rev-vdW-DF2 run on SiI2N(C(CH3)(NCH3))(CH3) adsorbed on Ru/Si-terminated CsCl-type RuSi(110) finished: shortest adsorbate-to-substrate N–Si bond distance = 1.91 angstrom, shortest adsorbate-to-substrate Si–Ru bond distance = 2.29 angstrom, shortest adsorbate-to-substrate I–Ru bond distance = 2.80 angstrom, maximum C–N bond distance in the adsorbate = 1.47 angstrom, d(C–C) in the adsorbate = 1.50 angstrom, length of the N–Si bond in the adsorbed state = 1.85 angstrom
PBEsol ΔSCF on r2SCAN+rVV10 geometries run on bare TiN(100), Cl atom (in Cl2Hf; bonded to Hf, and to Ti of the surface; one of 2 alike) of the adsorbed product of the step HfCl3* → HfCl2* + Cl* (earlier: HfCl4 dissociates at its bond to Cl), coverage 0.86 per nm² (remark: not checked against measurements; the product may have lower forms) finished: ΔBE(Cl 2p3/2) vs. Cl bonded to Hf in HfCl4(g) (adsorbate-free surface work function Φ added) = -3.66 eV